[PET-OMat-S (machine-learned potential)] tetragonal HgCdSeTe (space group P-4m2, tetragonal): volume per atom = 33.4 Å³/atom
[GGA-PBEsol] rhombohedral TiSiC₂ (space group R3m, rhombohedral): volume per atom = 11.6 Å³/atom